Calculated properties

Compound	Symmetry	System	Method	Remark	Result	experiment
triclinic In6PAs2Sb3	P1	substitutional Pb impurity at the In site (Pb_In) (site 5 of 6), 1 in 12	rVV10	doubtful: it includes the strain energy of another functional's geometry	energy of substitution 0.79 eV	-
tetragonal intermetallic Pt6AuGa	P4/mmm	neutral Pt monovacancy (V_Pt) (next to 4 Au and 8 Pt), 32-atom cell, from the pure elements	HSE06	doubtful: it includes the strain energy of another functional's geometry	ΔE_f 1.27 eV	-
monoclinic intermetallic NbPt4Pd2	C2/m	-	r2SCAN	-	lattice parameter a 8.846 Å; cell length b 3.923 Å; lattice parameter c 6.258 Å; density ρ 16.79 g/cm3; nearest-neighbor distance averaged over all atoms 2.752 Å; β (conventional cell) 98.36 °	-
(100)-oriented tetragonal sodium tetrathiotantalate surface	I-42m	12.3 Å film	HSE06	-	calculated energy band gap 2.97 eV	-
(100)-oriented tetragonal NpCuPO surface	P4/nmm	3.7 Å film	SevenNet-0 (machine-learned potential)	-	surface formation energy 1.08 J m⁻²	-
(100)-oriented monoclinic intermetallic ZrAg5 surface	C2/m	13.1 Å film	HSE06	-	WF 4.29 eV	-
(010)-oriented orthorhombic intermetallic Ba2SrAg surface	Pnma	11.1 Å film	PBEsol	-	surface formation energy 0.41 J m⁻²	-
tetragonal intermetallic Ti10Zn8AlGa	I4/mmm	-	PBEsol	-	longitudinal sound speed in the polycrystalline material 5.537 km/s; speed of sound (shear waves, polycrystal) 2.806 km/s; Θ_D (elastic) 380.4 K	-
Rb2ZrBr6 (rubidium zirconium bromide)	-	(111)-oriented slab, about 12 Å thick (on the ordered crystal's own axes), with K for the outermost Rb	r2SCAN	-	ionization potential (IP) 6.76 eV	-
tetragonal intermetallic Zr2Ru3In	P4/mmm	substitutional Ni impurity at the Ru site (Ni_Ru) (next to 6 Ru and 8 Zr), 1 in 12	r2SCAN	-	density of electronic states g(E) within roughly 0.4 eV on either side of the Fermi level 0.385 states/eV per atom	-
hexagonal intermetallic Sc3Zn4Sn2	P-62m	-	rMS-RPBEl	-	calculated energy band gap 0.00 eV	-
V5Al	Cmmm	(100) surface, 4.3 Å film	HSE12s	-	density of electronic states g(E) within roughly 0.2 eV on either side of the Fermi level 0.727 states/eV per atom	-
trigonal NbW3S7Te	P3m1	neutral Nb interstitial (Nb_i), 36-atom cell, from the pure elements	HSE06+D3(BJ)	doubtful: it includes the strain energy of another functional's geometry	ΔE_f 2.44 eV	-
(110)-oriented tetragonal intermetallic IrAu8 surface	I4/mmm	12.2 Å film	PBEsol	-	density of electronic states g(E) within roughly 0.2 eV on either side of the Fermi level 0.520 states/eV per atom	-
tetragonal CaRh2GaGe (calcium rhodium gallium germanide)	I4mm	neutral Rh antisite on the Ge site (Rh_Ge), 25-atom cell, from the pure elements	PBEsol	-	ΔE_f 2.30 eV	-
triclinic In2Ga4P3As3	P1	-	HSEsol	-	calculated max. energy gap near E_F 0.960 eV; calculated energy gap between occupied and unoccupied states 0.960 eV	-
trigonal germanium(II) telluride	P3m1	two-dimensional crystal, 2 layers	r2SCAN	doubtful	electron affinity χ 4.00 eV	GeTe (R3m): electron affinity = 4.2 eV (2e+20 carriers per cm³, from Al-Al2O3-GeTe junction, tunnelling)
(100)-oriented orthorhombic Al3B2As5 surface	Imm2	5.6 Å film	HISS	-	ionization potential (IP) 5.85 eV	-
orthorhombic SrScCuTe3 (strontium scandium copper telluride)	Cmcm	-	PBEsol	-	E_f -1.12 eV/atom	-
MnCo5Ga6	Immm	-	PBEsol+DMFT	-	largest local d moment surviving at long times in the paramagnet 1.421 μB; maximum instantaneous local moment of a d shell 2.299 μB	-
tetragonal copper zinc tin selenide	I-42m	substitutional Y impurity at the Sn site (Y_Sn), 1 in 4	LDA	doubtful: it includes the strain energy of another functional's geometry	energy of substitution -2.44 eV	-
(11-20)-oriented hexagonal intermetallic LaNiGa surface	P63/mmc	8.5 Å film	r2SCAN	-	surface formation energy 1.21 J m⁻²	-
Pd3In2Sb (palladium indium antimonide)	-	(110)-oriented slab, about 12 Å thick (on the ordered crystal's own axes)	PBEsol	-	density of electronic states g(E) within roughly 0.2 eV on either side of the Fermi level 0.480 states/eV per atom	-
rhombohedral TlCoB2O6	R-3	neutral O monovacancy (V_O), 30-atom cell	DSH	-	calculated energy gap between occupied and unoccupied states 2.632 eV; net magnetic moment of the simulation cell (spin only) 10 μB; max. atomic spin moment m_s 3.366 μB	-